Q: What does r2SCAN+rVV10 give for the band of the O-H stretch of hydrogen-bonded OH bonded to two Al (the 2nd highest in wavenumber of 3 such; 3 modes per cell) at the reacting site after the step O-H* + MoF6 → O-MoF5* + HF on α-Al2O3(0001) (hydroxylated, bridging OH: 15.3 nm⁻²) (lateral cell size 1.4 nm²) (remark: not checked against measurements; the product may have lower forms)?
A: The infrared intensity (per cell, field normal to the surface) is 70 km/mol.

Q: What does scalar-relativistic Hartree-Fock give for a single gas-phase pair of neutral Ba and Os atoms (zero of energy at infinitely separated atoms, lowest electronic state obtained) (remark: not checked against measurements; lacks spin-orbit coupling, which matters here)?
A: The interaction energy (2 Å apart) is 4.028 eV and the interaction energy (2.2 Å apart) is 2.194 eV.

Task: estimate the r2SCAN+rVV10//rev-vdW-DF2 result for the surface dissociation step AlI3* + * → AlI2* + I* on Al/Ir-terminated IrAl(110) (remark: this method puts whole depositions too far uphill).
Answer: reaction energy (each species adsorbed separately) -0.07 eV

Task: estimate the HSE06 on r2SCAN geometries result for an O atom (bonded to 2 In and 2 Ga; 2.67 Å from the defect) at an O vacancy holding two H (charge +2; as one H on metal and a hydroxyl; the missing O was bonded to 2 In and 2 Ga; nearest metals Ga at 1.8 Å, In at 2.0 Å, Ga at 2.4 Å, In at 2.6 Å and In at 3.7 Å) in amorphous InGaZnO4 (cooled at 270 K/ps) (remark: such values missed their lab check; a learned potential made the glass).
Answer: quadrupole coupling C_Q of ¹⁷O 4.53 MHz

Task: estimate the r2SCAN+rVV10 result for the band of the Ge-B stretch of BH2 bonded to two Ge (mixed with the skeletal bend at Ge bonded to B, Ge and two Si; the lower in wavenumber of 2 such; one mode per cell) at the reacting site after the step BH3(g) + H* → BH2* + H2(g) (at a surface Ge atom next to Ge) on hydrogen-terminated Si(001) 2×1 surface (lateral cell size 2.4 nm²) (remark: not checked against measurements; this method's intensities are noisy on Si and Ge, and weak ones by twofold or more; the product may have lower forms).
Answer: infrared intensity (per cell, field normal to the surface) 0.0 km/mol

Task: estimate the ωB97M-V/C-PCM//B3LYP-D4 result for the transformation of HBr plus InCl2(PH2)(H2O) into PH3 plus InBrCl2(H2O) under aqueous conditions (1 M undissociated species in pure water, implicit solvent only) (remark: checked against only a few measurements).
Answer: Gibbs energy of reaction at 25 °C -60.0 kJ/mol

Task: estimate the LAK + a wind-force scattering model result for the jump of one solute Si atom into a neighboring Ru vacancy in Ru (P63/mmc) (2.64 Å jump with fractional vector 0.33, 0.67, 0.5) (remark: the same calculation in r2SCAN missed its lab check; its sign is often wrong in transition metals).
Answer: electron-wind coefficient K, the wind's effective charge times the resistivity (negative if pushed along the electron flow) (current along the jump) 93 μΩ cm

Q: What does r2SCAN+rVV10 give for isolated Li adatom on an unsupported 1T-SnS2 monolayer (remark: depends on the cell's size; not checked against measurements)?
A: The binding energy of the free neutral atom to the sheet (positive if bound) is 2.86 eV.